Calculated properties

beta-Si3N4 (space group P63/m), Sn on Si's site, charge -2, Sn relaxed off the site, like an interstitial beside a vacancy, no free-carrier scattering, averaged over directions by HSE06 (partly with r2SCAN force constants) + T-matrix and Boltzmann transport (remark: the same calculation in r2SCAN missed its lab check on dopants that give free carriers; the defect's scattering is probably a little low; this method makes the pure crystal's conductivity far too high; a defect's relative effect may be much too large) → defect concentration for a 10% reduction in lattice thermal conductivity at 300 K 2.4e+18 per cm³, defect concentration for a 50% reduction in lattice thermal conductivity at 300 K 3.4e+19 per cm³
decomposition HF* → F* + H* on the Si-terminated RhSi(011) slab (MnP prototype, axes b < a < c) by rev-vdW-DF2 (remark: this method missed its lab check) → activation barrier relative to the adsorbed reactant 0.12 eV, ETS − E(gas-phase reactant) -0.19 eV